PBEsol on r2SCAN geometries gives Zr diffusion by exchange with a vacancy in purple gold (AuAl₂) (space group Fm-3m) (on the Al sublattice, in a pair with one Al vacancy) (remark: not checked against measurements; activation energies built on it missed their lab check) a barrier to long-range 3D migration of 0.90 eV and an energy of the highest solute–vacancy exchange transition state above the lowest-energy solute–vacancy pair of 0.63 eV.
RPBE gives diffusion of the Al self-interstitial along the coincidence interface of NiAl(110) with O-terminated α-quartz SiO2(0001) (matched at 15:8 surface cells, rotated by 30°, SiO2 strained by 2.9% and 0.8%) (remark: the same calculation in r2SCAN missed its lab check; an idealized interface) a barrier height for diffusive migration along [001] of 1.71 eV and a barrier height for diffusive migration along [1-10] of 2.00 eV.
optB86b-vdW on r2SCAN geometries gives interstitial Sn (Snᵢ) diffusion in molybdenum monocarbide (MoC) (space group P-6m2) (remark: not checked against measurements) an E_m in the (001) plane of 3.09 eV, an upper bound on the 3D migration barrier of 4.44 eV and a highest saddle-point energy along the Sn diffusion path relative to bulk Sn of 14.38 eV.
RPBE on r2SCAN geometries predicts that Ca diffusion by exchange with a vacancy in platinum dialuminide (PtAl₂) (space group Fm-3m) (on the Al sublattice, in a pair with one Al vacancy) (remark: not checked against measurements; activation energies built on it missed their lab check) has a barrier to long-range 3D migration of 1.04 eV and an energy of the highest solute–vacancy exchange transition state above the lowest-energy solute–vacancy pair of 1.04 eV.
PBEsol on r2SCAN geometries gives Fe diffusion by exchange with a vacancy in zirconium mononitride (ZrN) (space group Fm-3m) (on the N sublattice, in a pair with one N vacancy) (remark: not checked against measurements; activation energies built on it missed their lab check) a barrier to long-range 3D migration of 2.70 eV and an energy of the highest solute–vacancy exchange transition state above the lowest-energy solute–vacancy pair of 1.92 eV.
PBEsol on r2SCAN geometries predicts that Ca diffusion by exchange with a vacancy in diniobium nitride (Nb₂N) (space group P-31m) (on the Nb sublattice, in a pair with one Nb vacancy) (remark: not checked against measurements; activation energies built on it missed their lab check) has an E_m in the (001) plane of 3.62 eV, an upper bound on the 3D migration barrier of 3.85 eV and an energy of the highest solute–vacancy exchange transition state above the lowest-energy solute–vacancy pair of 1.85 eV.
PBEsol predicts that diffusion of the interstitial N along the coincidence interface of Al3Sc(111) with N-terminated wurtzite AlN(000-1) (coincidence-site match of 4:13 surface cells, θ = 13.9°, AlN strain 3.2%, 3.2%) (remark: the same calculation in r2SCAN missed its lab check; an idealized interface) has a barrier height for diffusive migration along [10-1] of 1.26 eV, a barrier height for diffusive migration along [-12-1] of 1.26 eV, a migration barrier along the easiest direction, referenced to bulk of 0.16 eV and a migration barrier in the easiest direction minus the bulk's, plus the segregation energy of -1.19 eV.
RPBE on r2SCAN geometries gives Cd diffusion by exchange with a vacancy in Ni₂Al₃ (space group P-3m1) (starting from an Cd_Ni–V_Ni pair, whose minimum-energy arrangement puts Cd on the Al sublattice) (remark: not checked against measurements; an upper bound; activation energies built on it missed their lab check) an E_m in the (001) plane of 2.26 eV, an upper bound on the 3D migration barrier of 2.72 eV and an energy of the highest solute–vacancy exchange transition state above the lowest-energy solute–vacancy pair of 1.81 eV.
optB86b-vdW on r2SCAN geometries gives Ti migration by the vacancy mechanism in V2AlC (space group P63/mmc) (on Al's site, paired with a vacancy of Al) (remark: not checked against measurements; activation energies built on it missed their lab check) an E_m in the (001) plane of 1.01 eV and an energy of the highest solute–vacancy exchange transition state above the lowest-energy solute–vacancy pair of 1.01 eV.
optB86b-vdW on r2SCAN geometries gives Be diffusion by exchange with a vacancy in titanium disilicide (TiSi₂) (space group Cmcm) (on the Si site, paired with a V_Si, axes a < c < b) (remark: not checked against measurements; activation energies built on it missed their lab check) an E_m in the (010) plane of 0.96 eV, an upper bound on the 3D migration barrier of 1.68 eV and an energy of the highest solute–vacancy exchange transition state above the lowest-energy solute–vacancy pair of 0.96 eV.
PBEsol on r2SCAN geometries gives Ag diffusion by exchange with a vacancy in niobium monocarbide (NbC) (space group Fm-3m) (on the Nb sublattice, in a pair with one Nb vacancy) (remark: not checked against measurements; the ideal crystal is unstable in this method; an upper bound; activation energies built on it missed their lab check) a barrier to long-range 3D migration of 3.68 eV and an energy of the highest solute–vacancy exchange transition state above the lowest-energy solute–vacancy pair of 2.83 eV.
optB86b-vdW on r2SCAN geometries gives Ag diffusion by exchange with a vacancy in iridium dioxide (IrO₂) (space group P4₂/mnm) (on the Ir sublattice, in a pair with one Ir vacancy) (remark: not checked against measurements; a structure wasn't relaxed in its final electronic state; activation energies built on it missed their lab check) an energy barrier for migration parallel to [001] of 4.39 eV, an upper bound on the 3D migration barrier of 4.57 eV and an energy of the highest solute–vacancy exchange transition state above the lowest-energy solute–vacancy pair of 4.39 eV.
optB86b-vdW on r2SCAN geometries gives interstitial Cr (Crᵢ) diffusion in niobium mononitride (NbN) (space group P-6m2) (remark: not checked against measurements) a barrier to long-range 3D migration of 2.89 eV and a highest saddle-point energy along the Cr diffusion path relative to bulk Cr of 10.33 eV.
optB86b-vdW on r2SCAN geometries predicts that interstitial Mg (Mgᵢ) diffusion in molybdenum mononitride (MoN) (space group Pnma) (a > c > b) (remark: not checked against measurements; the perfect host can distort, which makes this less sure) has an energy barrier for migration parallel to [010] of 2.18 eV, a barrier to long-range 3D migration of 2.74 eV and a highest saddle-point energy along the Mg diffusion path relative to bulk Mg of 9.19 eV.
r2SCAN gives Hf migration by the vacancy mechanism in Os (space group P63/mmc) (on Os's site, paired with a vacancy of Os) (remark: not checked against measurements) an E_m in the (001) plane of 3.17 eV, an upper bound on the 3D migration barrier of 3.29 eV, an energy of the highest solute–vacancy exchange transition state above the lowest-energy solute–vacancy pair of 1.62 eV and a vacancy–solute binding energy, positive for attraction of 0.40 eV.
RPBE on r2SCAN geometries predicts that interstitial Os (Osᵢ) diffusion in Ta₄N₃ (space group I4/mmm) (NaCl-derived structure with ordered structural vacancies) (remark: not checked against measurements) has an E_m in the (001) plane of 2.64 eV, an upper bound on the 3D migration barrier of 3.30 eV and a highest saddle-point energy along the Os diffusion path relative to bulk Os of 9.36 eV.
PBEsol on r2SCAN geometries predicts that La diffusion by exchange with a vacancy in ruthenium aluminide (RuAl) (space group Pm-3m) (starting from an La_Ru–V_Ru pair, whose minimum-energy arrangement puts La on the Al sublattice) (remark: not checked against measurements; an upper bound; activation energies built on it missed their lab check) has a barrier to long-range 3D migration of 2.97 eV and an energy of the highest solute–vacancy exchange transition state above the lowest-energy solute–vacancy pair of 1.83 eV.
PBEsol gives diffusion of the interstitial B in bulk CsCl-type RhAl (remark: not checked against measurements) an E_m of 0.56 eV.
optB86b-vdW on r2SCAN geometries gives Y migration by the vacancy mechanism in Ru2Al3 (space group I4/mmm) (on Al's site, paired with a vacancy of Al) (remark: not checked against measurements; an upper bound; activation energies built on it missed their lab check) an E_m in the (001) plane of 1.58 eV, an upper bound on the 3D migration barrier of 3.67 eV and an energy of the highest solute–vacancy exchange transition state above the lowest-energy solute–vacancy pair of 0.32 eV.
PBEsol on r2SCAN geometries gives Cr migration by the interstitial mechanism in NiSi (space group Pnma) (axes b < a < c) (remark: not checked against measurements) an E_m in the (100) plane of 2.88 eV, an upper bound on the 3D migration barrier of 3.10 eV, a highest saddle-point energy along the Cr diffusion path relative to bulk Cr of 4.79 eV, an energy of the true interstitial relative to the lowest-energy configuration, in which it occupies a host site of 1.60 eV and an interstitial migration energy E_m along a path that never takes a substitutional site of 1.28 eV.
r2SCAN predicts that Be diffusion by exchange with a vacancy in niobium diboride (NbB₂) (space group P6/mmm) (on the Nb sublattice, in a pair with one Nb vacancy) (remark: not checked against measurements; the ideal crystal is unstable in this method; activation energies built on it missed their lab check) has an E_m in the (001) plane of 5.28 eV, an upper bound on the 3D migration barrier of 7.36 eV and an energy of the highest solute–vacancy exchange transition state above the lowest-energy solute–vacancy pair of 5.28 eV.
RPBE gives diffusion of the interstitial H along the Σ7 (321)[-111] symmetric tilt grain boundary in CsCl-type NiAl (remark: not checked against measurements) a barrier height for diffusive migration along [-111] of 0.35 eV, a barrier height for diffusive migration along [1-45] of 0.71 eV, a migration barrier along the easiest direction, referenced to bulk of -0.15 eV and a migration barrier in the easiest direction minus the bulk's, plus the segregation energy of -0.62 eV.
r2SCAN predicts that Os migration by the vacancy mechanism in Al3Sc (space group Pm-3m) (on Al's site, paired with a vacancy of Al) (remark: not checked against measurements; activation energies built on it missed their lab check) has a barrier to long-range 3D migration of 2.38 eV and an energy of the highest solute–vacancy exchange transition state above the lowest-energy solute–vacancy pair of 2.38 eV.
r2SCAN gives diffusion of the pair of substitutional P and a vacancy on Si sites in bulk fluorite NiSi2 (remark: not checked against measurements) an E_m of 1.47 eV.
RPBE+D4 gives diffusion of the pair of substitutional S and a vacancy on Si sites along the coincidence interface of C54 TiSi2(001) with two sheets of graphene (matched at 1:4 surface cells, rotated by 0.1°, graphene strained by -2.8% and -3.4%, with a the shortest axis and c the longest) (remark: the same calculation in r2SCAN missed its lab check; an idealized interface; its electronic state is unsure; its dispersion energy is unsure) a barrier height for diffusive migration along [110] of 2.18 eV, an in-plane diffusion barrier ⊥ [110] of 2.18 eV, a migration barrier along the easiest direction, referenced to bulk of 1.12 eV and a migration barrier in the easiest direction minus the bulk's, plus the segregation energy of -1.72 eV.
RPBE on r2SCAN geometries gives In migration by the vacancy mechanism in HfN (space group Fm-3m) (on N's site, paired with a vacancy of N) (remark: not checked against measurements; activation energies built on it missed their lab check) a barrier to long-range 3D migration of 2.83 eV and an energy of the highest solute–vacancy exchange transition state above the lowest-energy solute–vacancy pair of 2.49 eV.
RPBE on r2SCAN geometries predicts that interstitial Sb (Sbᵢ) diffusion in tungsten semicarbide (W₂C) (space group P-31m) (remark: not checked against measurements; a lower, disordered structure isn't counted) has an E_m in the (001) plane of 0.80 eV, an upper bound on the 3D migration barrier of 2.82 eV and a highest saddle-point energy along the Sb diffusion path relative to bulk Sb of 9.19 eV.
PBEsol on r2SCAN geometries predicts that interstitial Cd (Cdᵢ) diffusion in vanadium mononitride (VN) (space group P-6m2) (remark: not checked against measurements) has an E_m in the (001) plane of 1.76 eV, an upper bound on the 3D migration barrier of 1.81 eV and a highest saddle-point energy along the Cd diffusion path relative to bulk Cd of 17.63 eV.
r2SCAN predicts that interstitial Re (Reᵢ) diffusion in trinickel silicide (Ni₃Si) (space group Pm-3m) (remark: not checked against measurements) has an E_m in the (001) plane of 1.33 eV, a barrier to long-range 3D migration of 1.44 eV and a highest saddle-point energy along the Re diffusion path relative to bulk Re of 6.45 eV.
optB86b-vdW on r2SCAN geometries predicts that Ir migration by the vacancy mechanism in RuSi (space group Pm-3m) (on Si's site, paired with a vacancy of Si) (remark: not checked against measurements; an upper bound; activation energies built on it missed their lab check) has a barrier to long-range 3D migration of 1.67 eV and an energy of the highest solute–vacancy exchange transition state above the lowest-energy solute–vacancy pair of 1.43 eV.
PBEsol gives diffusion of Ti-site Ta via Ti vacancies in α-titanium (path: the lowest for long-range travel) a migration energy of 0.48 eV.
RPBE on r2SCAN geometries predicts that Ga diffusion by exchange with a vacancy in iridium monosilicide (IrSi) (space group Pnma) (Si-site species + V_Si pair, cell setting with b < a < c) (remark: not checked against measurements; activation energies built on it missed their lab check) has an energy barrier for migration parallel to [010] of 1.10 eV, an upper bound on the 3D migration barrier of 1.63 eV and an energy of the highest solute–vacancy exchange transition state above the lowest-energy solute–vacancy pair of 0.68 eV.